Compound; Space group; Theory; Result
Sc5Sn3P; P6_3/mcm, #193; r2SCAN meta-GGA; states at the Fermi level 0.37 per eV per atom
Mn(SO4)2·2H2O; P-1, #2; r²SCAN+U+rVV10; "electrons per atom (filled shells, O 2p) 4.9; band centre from the valence band top (filled shells, O 2p) -3.22 eV"
Cs3TeF8; I-42m, #121; r2SCAN meta-GGA; "nearest neighbours (Te–F) 2.07 Å; nearest neighbours (Cs–F) 2.93 Å"
ScAu3; I4/mmm; r2SCAN meta-GGA; "mean Bader basin volume (Sc) 10.3 Å³; mean Bader basin volume (Au) 20.5 Å³"